Simulation summary

compound  system  method  remark  position of the band's lowest-lying mode in the harmonic approximation [1/cm]  harmonic vibrational frequency of the band's highest mode [1/cm]
bare Ru(0001)  band of the antisymmetric C-H stretch of CH3 bonded to Pt (6 modes per cell) at the reacting site after the step Pt(MeCp)Me3 → C9H15Pt* + H* (Pt(MeCp)Me3 dissociates at a C-H bond of the ring's methyl), 1.0 nm² cell  r2SCAN+rVV10  such values missed their lab check in r2SCAN+rVV10; the product may have lower forms  3102  3122
hydroxylated (101) face of α-cristobalite SiO2 with 4.9 OH nm⁻² present as single silanols  band of the skeletal bend at C bonded to O and Ru (mixed with the skeletal bend at Ru bonded to six C and O; the highest in wavenumber of 3 such; 2 modes per cell) at the reacting site after the step Ru(chd)(CO)3 → Ru(chd)(CO)2* + CO (chd = 1,3-cyclohexadiene), slab model with a cell area of 1.6 nm²  r2SCAN+rVV10  such values missed their lab check in r2SCAN+rVV10; the product may have lower forms  572  583